Crystal	Space group	System	Method	Remark	Result
K	-	(001) film, about 8 Å thick, with Cs for the outermost K	PBE+SOC	doubtful	D(E) averaged from about 0.2 eV below to about 0.2 eV above EF 1.139 states/eV per atom
Sc2AlGaO6	R3	-	WC	doubtful: it includes the strain energy of another functional's geometry	formation energy per atom -3.20 eV per atom
hafnium trialuminide (HfAl₃)	C2/m	-	revPBE	-	D(E) averaged from about 0.4 eV below to about 0.4 eV above EF 0.268 states/eV per atom
GaAl₂P₃	-	film, in (010) orientation,, roughly 12 Å in thickness, corresponding to a {110} face of the cubic parent	HSE06@PBE	-	conduction band minimum below the vacuum level 4.06 eV
In₂SbI	-	2D slab	r²SCAN	-	lattice parameter a 4.603 Å; distance between the outermost atomic planes 5.560 Å
1T-hafnium diselenide	P-3m1	-	rVV10	-	V/N 25.9 Å³/atom
BaPbSSe	R3m	-	WC	-	me* 0.24 m0
TiNbGe2	Cmmm	(010) surface, 4.7 Å film	PBE	-	D(E) averaged from about 0.2 eV below to about 0.2 eV above EF 0.680 states/eV per atom